amorphous SiO2 with 4.1 OH/nm², reaction C2H2N3* + H* → triazole at a full inhibitor layer of 1,2,4-triazole (bound by triazole + OH* → C2H2N3* + H2O; 3.4 per nm²), A = 1.45 nm² per cell
functional: r2SCAN+rVV10
remark: one patch of a glass that a learned potential made; the slab has a lower form
d_TS(H–N) of the bond formed in the reaction: 1.06 Å
d_TS(O–Si) of the bond formed in the reaction: 2.21 Å
d_TS(O–H) of the bond cleaved in the reaction: 1.56 Å
d_TS(N–Si) of the bond cleaved in the reaction: 1.84 Å
TS imaginary frequency (lower bound): 173 1/cm
zero-point vibrational energy correction to the reaction barrier: -0.01 eV

non-crystalline Si3N4 with areal densities of 4.3 F and 4.3 NH per square nanometre, reaction N-H* + Hf(NMe2)4 → N-Hf(NMe2)3* + HNMe2 (Hf(NMe2)4 = tetrakis(dimethylamido)hafnium), A = 1.16 nm² per cell
functional: r2SCAN+rVV10
remark: crowded by its periodic images; one patch of a glass that a learned potential made; the slab has a lower form
d_TS(H–N) of the bond formed in the reaction: 1.44 Å
d_TS(Hf–N) of the bond formed in the reaction: 2.24 Å
d_TS(N–H) of the bond cleaved in the reaction: 1.21 Å
d_TS(Hf–N) of the bond cleaved in the reaction: 2.19 Å
TS imaginary frequency (lower bound): 924 1/cm
zero-point vibrational energy (ZPVE) correction to the transition-state energy vs separated reactants: 0.05 eV